LAK on r2SCAN geometries run on amorphous oxide with a metal composition of In:Ga:Zn = 2:1:2, O atom (bonded to 2 In and 1 Zn at 1.96 to 2.08 Å), defect-free, quenched sample 4 (remark: such values missed their lab check; a learned potential made the glass) finished: NQCC C_Q for ¹⁷O = 5.47 MHz
HSE06 on r2SCAN geometries run on amorphous In-Ga-Zn oxide (In:Ga:Zn = 1:2:1), O atom (bonded to 1 In and 2 Ga; 3.51 Å from the defect) at an O vacancy holding one H (charge -1; as H on metal; the missing O was bonded to 1 In and 2 Ga; nearest metals Ga at 1.9 Å, In at 2.5 Å, Ga at 2.7 Å, In at 3.0 Å and In at 3.6 Å) (remark: such values missed their lab check; a learned potential made the glass; metals trap two of the electrons, and in HSE06 such forms are almost never as stable as charge +1; includes a lasting rearrangement of the glass) finished: NQCC C_Q for ¹⁷O = 5.90 MHz
HSE06 on r2SCAN geometries run on amorphous oxide with a metal composition of In:Ga:Zn = 1:3:2, O atom (bonded to 1 In and 2 Ga; 3.68 Å from the defect) at an O vacancy (charge +2; the missing O was bonded to 1 In, 1 Ga and 1 Zn; nearest metals In at 2.4 Å, Zn at 2.4 Å, Ga at 3.2 Å, Ga at 3.3 Å and In at 3.4 Å) (remark: such values missed their lab check; a learned potential made the glass; includes a lasting rearrangement of the glass) finished: NQCC C_Q for ¹⁷O = 6.15 MHz
DFT (r2SCAN) run on amorphous oxide with a metal composition of In:Ga:Zn = 4:1:1, O atom (bonded to 3 In and 1 Ga at 1.94 to 2.25 Å), defect-free, quenched sample 1 (remark: such values missed their lab check; a learned potential made the glass) finished: NQCC C_Q for ¹⁷O = 1.64 MHz, electric field gradient asymmetry parameter = 0.35
HSE06 on r2SCAN geometries run on amorphous oxide with a metal composition of In:Ga:Zn = 5:1:6, O atom (bonded to 2 In, 1 Ga and 1 Zn; 2.87 Å from the defect) at an O vacancy holding one H (charge +1; as H on metal; the missing O was bonded to 1 In, 1 Ga and 1 Zn; nearest metals Zn at 1.8 Å, Ga at 2.0 Å, In at 2.7 Å, Zn at 3.3 Å and Zn at 3.4 Å) (remark: such values missed their lab check; a learned potential made the glass) finished: NQCC C_Q for ¹⁷O = 2.74 MHz
LAK on r2SCAN geometries run on reduced-density amorphous InGaZnO4 (ρ = 5.53 g cm⁻³), O atom (bonded to 2 In and 1 Zn; 2.24 Å from the defect) at interstitial H (charge -1; as a hydroxyl; nearest metals In at 2.5 Å, In at 2.7 Å, Zn at 2.7 Å, In at 2.7 Å and In at 2.9 Å) (remark: such values missed their lab check; a learned potential made the glass; metals trap two of the electrons, and in HSE06 such forms are almost never as stable as charge +1; includes a lasting rearrangement of the glass) finished: NQCC C_Q for ¹⁷O = 4.34 MHz
DFT (r2SCAN) run on amorphous oxide with a metal composition of In:Ga:Zn = 1:1:4, O atom (bonded to 4 Zn; 3.25 Å from the defect) at an O vacancy (charge +2; the missing O was bonded to 1 Ga and 3 Zn; nearest metals Zn at 1.8 Å, Zn at 2.3 Å, Zn at 2.3 Å, Ga at 2.3 Å and Ga at 3.2 Å) (remark: such values missed their lab check; a learned potential made the glass; includes a lasting rearrangement of the glass) finished: NQCC C_Q for ¹⁷O = -1.85 MHz, electric field gradient asymmetry parameter = 0.80
HSE06 on r2SCAN geometries run on amorphous form of Ga2O3, O atom (bonded to 3 Ga; 3.29 Å from the defect) at interstitial H (charge -1; as a hydroxyl; nearest metals Ga at 2.6 Å, Ga at 2.6 Å, Ga at 2.8 Å, Ga at 2.9 Å and Ga at 3.1 Å) (remark: such values missed their lab check; a learned potential made the glass; metals trap two of the electrons, and in HSE06 such forms are almost never as stable as charge +1; includes a lasting rearrangement of the glass) finished: NQCC C_Q for ¹⁷O = 6.70 MHz